| Compound | Space group | System | Functional | Result |
|---|---|---|---|---|
| Zr9S | Fddd | (011) surface | r2SCAN | specific surface energy 1.5 J/m² |
| HgWS$_2$ | P$\bar{6}$m2 | - | r2SCAN+rVV10 | magnetic moment 0.0 Bohr magnetons per atom |
| K$_2$CdZn$_2$GeTe$_6$ | C2/c | - | r2SCAN | shear modulus G 9 GPa; modulus of elasticity 23 GPa |
| LiAg$_2$Sb | Pmmn | - | r2SCAN | ΔH$_f$ -0.2 eV/atom |